Computed values

crystal	symmetry	case	method	remark	result
H/Ge(111)	-	reaction GeH3SiH3(g) + H* → SiH3* + GeH4(g) (exchange with a surface group; the two bonds swap partners) at a surface Ge atom, cell cross-section 1.25 nm² parallel to the surface	transition-state theory on RPBE//r²SCAN+rVV10	not checked against measurements	log10 of the rate of crossing the barrier in s⁻¹ (from the gas at 1 Torr, per free site, 300 °C) -18.4; log10 of the rate of crossing the barrier in s⁻¹ (from the gas at 1 Torr, per free site, 400 °C) -15.3; log10 of the rate of crossing the barrier in s⁻¹ (from the gas at 1 Torr, per free site, 500 °C) -12.9
amorphous form of InGaZnO4	-	hydroxyl's O at interstitial H (charge +1)	r²SCAN with half a core hole	such values missed their lab check; a learned potential made the glass; some sites aren't minima in HSE06; some sites include a lasting rearrangement of the glass	shift of the centroid of the O K-edge absorption (relative to the same atom without the defect, mean over the 12 sites where it's bonded to 1 In and 2 Zn) 1.38 eV
CoSi	P213, cubic	random distribution of B on the Si sublattice, defect site fraction 12.0/100 overall, 24% on Si sites, spin-polarized with FM initial guess	DFT-PBEsol	-	density 6.90 g/cm³; volume change from the perfect crystal with as many sites (uncertain by 0.5 points or more) -5.4 %
diffusion of the interstitial C along the Σ5 (310)[001] symmetric tilt grain boundary in fluorite NiSi2	-	-	DFT-PBEsol	not checked against measurements	migration barrier (along [001]) 1.81 eV; migration barrier (along [1-30]) 1.84 eV; migration barrier in the easiest direction minus the bulk's 1.31 eV; migration barrier in the easiest direction minus the bulk's, plus the segregation energy -0.89 eV
B out-diffusion at the Mo(100) surface	-	1.3 B/nm², subsurface (≤ 2.15 Å deep) → surface, most stable site of each	rev-vdW-DF2 + harmonic transition-state theory	not checked against measurements; a host atom moved far off its site; metastable, as a structure with a displaced host atom lies lower; the saddle leads to a state with a displaced host atom	log10 of the rate constant in s⁻¹ (200 °C) 7.3; log10 of the rate constant in s⁻¹ (300 °C) 8.4; log10 of the rate constant in s⁻¹ (400 °C) 9.1
amorphous indium gallium oxide with an atomic In:Ga ratio of 2:1	-	O atom (bonded to 2 In and 2 Ga at 1.90 to 2.28 Å), quenched, defect-free, sample ID 8	DFT-r2SCAN	such values missed their lab check; a learned potential made the glass	quadrupole coupling C_Q of ¹⁷O -3.61 MHz; field-gradient asymmetry η 0.07
α-cristobalite SiO2(101) with 4.9 single silanols per nm²	-	C atom (in C12H31GaN3; bonded to 3 H and C; C-C 1.53 Å; one of 5 alike) of reacted Ga(NEt2)3 (turned into C12H31GaN3 (with H from the slab, on O)), coverage 0.61 per nm²	HSE06 ΔSCF on r²SCAN+rVV10 geometries	its lab check passed, but had no case like this; other products may be lower	core-level C 1s binding energy (from the vacuum level of the adsorbate-free surface, calibrated to one measured line) 290.38 eV
reaction RuF5(g) + SiH3N(CH3)2(g) → Ru(N(CH3)2)F4(g) + SiH3F(g) (ligand exchange)	-	-	ωB97X-D3(BJ)	-	Ru-N distance (new bond in the first product) 1.77 Å; Ru-N Mayer bond order (new bond in the first product) 1.42; Hirshfeld charge on the Ru in the first product 0.84 e; Si-F distance (new bond in the second product) 1.61 Å; Si-F Mayer bond order (new bond in the second product) 1.06; Hirshfeld charge on the Si in the second product 0.43 e
palladium interstitial in hydrogenated silicon nitride glass (SiN:H), 20 at.% hydrogen	-	in the +1 charge state, mean over the most stable site of each cell	DFT-r2SCAN	the glass is a bond-switching model	Bader charge of Pd 0.40 e; net spin moment 1 μB
TiC	Fm-3m, cubic	He at a vacancy trap on the C sublattice, He coordinated by 6 Ti and 12 C	DFT-r2SCAN	rough, from a coarse k-mesh	relaxation volume 4.1 Å³
Ge substituting for Ta in amorphous Cu50Ta50	-	arithmetic mean over sites	PBEsol on r²SCAN geometries	the same calculation in r2SCAN missed its lab check; a learned potential made the glass; only 1 site gave a value; sites were chosen for an easy hop of the host's atom	activation energy of the vacancy hop relative to Ta's own (barrier difference less binding) -0.12 eV
perovskite BaTiO3 with 1 Bi for Ba and 1 Sc for Ti in 8 formula units	-	one quasi-random cell, stress-free, space group R3m	r²SCAN+rVV10	not checked against measurements	mean bond length of Ba 2.841 Å; shortest bond of Ba 2.729 Å; effective coordination number of Ba 11.7; largest displacement of Ba from its ideal site 0.17 Å; mean bond length of Bi 2.324 Å; shortest bond of Bi 2.248 Å
the reaction Ti(CH3)Cl2* → TiCl2* + CH3* on N/Ti-terminated TiN(100)	-	-	r²SCAN+rVV10//rev-vdW-DF2	this method puts whole depositions too far uphill	reaction energy (each species adsorbed separately) 0.56 eV
monoclinic ZrO2	P21/c	Cd on Zr's site, net spin 1 μB at charge -1 and 0 μB at charge -2	HISS	one charge is never the lowest (negative U); such barriers missed their lab check, and real ones can be far lower	classical capture barrier from the configuration-coordinate curves (electron capture at charge -1) 1.63 eV; Marcus capture barrier (electron capture at charge -1) 1.90 eV
wurtzite ZnO	-	Si(Zn)-Cu(Zn) complex, charge +2, spin 1/2, about C1 symmetry, nucleus: O with 1 Cu at 1.89 Å and 3 Zn at 1.96 to 2.01 Å, 1.89 Å from the atom with the most spin	DFT-HSE06	-	isotropic ¹⁷O hyperfine coupling a -38.8 MHz; axial ¹⁷O hyperfine coupling b (A∥ = a + 2b) -17.1 MHz; quadrupole coupling eQVzz/h of ¹⁷O -2.10 MHz; field-gradient asymmetry η 0.23; net spin on the atom (in its Voronoi cell) 0.096 electrons; net s spin on the atom (in its PAW sphere) 0.005 electrons
amorphous indium zinc oxide with an atomic In:Zn ratio of 1:3	-	O atom (bonded to 1 In and 3 Zn; 3.51 Å from the defect) at two interstitial H from a split H2 (charge 0; as one H on metal and a hydroxyl; the metals nearest to either H are Zn at 1.6 Å, Zn at 2.3 Å, Zn at 2.4 Å, Zn at 2.4 Å and Zn at 2.6 Å)	HSE06 on r²SCAN geometries	such values missed their lab check; a learned potential made the glass	quadrupole coupling C_Q of ¹⁷O -2.31 MHz
TaC	Fm-3m, cubic	Hf(Ta)	DFT-r2SCAN	-	Bader charge of Hf 2.03 e; magnetic moment of Hf 0 μB; relaxation volume 2.3 Å³; shortest Hf-C distance 2.26 Å
zincblende GaAs	F-43m, cubic	Ta(i), charge +1, spin 1, about C3v symmetry, nucleus: As with 4 Ga at 2.38 to 2.46 Å, 5.08 Å from the atom with the most spin, mean of 3 alike	PBEsol on HSE06 geometries	the isotropic part lacks core polarization; in a test radical the isotropic part was over 25% off the all-electron value	isotropic ⁷⁵As hyperfine coupling a 24.0 MHz; axial ⁷⁵As hyperfine coupling b (A∥ = a + 2b) 1.78 MHz
reaction Si3H8* → SiH3SiHSiH3* + H* on Si-terminated IrSi(011) (axes b < a < c) precovered with 2.5 CH2CHCH2 per nm²	-	1.57 nm² of surface per periodic cell	rev-vdW-DF2	this method missed its lab check on clean surfaces' barriers; the layer rearranges into a higher form than its reference, and a lower one may exist; it binds differently on the clean surface; the clean surface's value is doubtful	energy of the transition state less that on the clean surface, both relative to the gas 1.00 eV
amorphous In-Ga oxide (In:Ga = 1:1)	-	O atom (bonded to 1 In and 2 Ga; 2.68 Å from the defect) at interstitial H (charge -1; as H on metal; nearest metals Ga at 1.5 Å, Ga at 2.6 Å, Ga at 2.9 Å, In at 2.9 Å and Ga at 3.0 Å)	DFT-r2SCAN	not checked against measurements; a learned potential made the glass; usually not the lowest form at this charge; includes a lasting rearrangement of the glass; without the cell's charged background, about 0.2 eV higher per unit of positive charge; with the core hole its sign may differ	initial-state O 1s binding-energy shift (relative to its element's mean in the defect-free film) -0.35 eV; initial-state O 1s binding-energy shift (relative to the same atom without the defect) -0.07 eV
hydroxylated monoclinic HfO2(001), with 7.6 bridging OH per nm², then modified (OH replaced by Br: 5.7 per nm²)	-	recoil ejection of HfBr from the surface, kick along the outward normal to the group HfBr as a whole with ligands that it shared with its neighbours, which has 4 Hf-O, 1 Hf-Br and 1 Br-Hf bonds to the surface and whose Hf lies 2.67 Å below the highest atom, 1.06 nm² cell at 0 K	r²SCAN+rVV10 on r²SCAN geometries	not checked against measurements	frozen-atom removal energy (to take neutral HfBr far away with every atom frozen) 19.26 eV
gas-phase dissociative electron attachment e⁻ + Hf(NiPr2)(OMe)3 → Hf(OMe)3⁻ + NiPr2	-	-	r²SCAN-D4//ωB97X-D3(BJ)	not checked against measurements	thermochemical threshold energy at 0 K 3.48 eV
IrO2	P42/mnm, tetragonal	rutile structure, shear on the (010) plane in the [001] direction, remaining stresses relaxed to zero	DFT-r2SCAN	run without spin, though a magnetic state lies lower at the highest stress	true shear stress (at 1.4% shear strain) 1.64 GPa; true shear stress (at 3.5% shear strain) 4.11 GPa; true shear stress (at 7% shear strain) 8.23 GPa; true shear stress (at 10.5% shear strain) 12.4 GPa; true shear stress (at 14% shear strain) 16.6 GPa; true shear stress (at 17.5% shear strain) 20.7 GPa
CH4/graphite(0001)	-	associative (non-dissociative) adsorption at 0.77 nm⁻²	rev-vdW-DF2//r²SCAN+rVV10	-	adsorption energy (negative if bound) -0.14 eV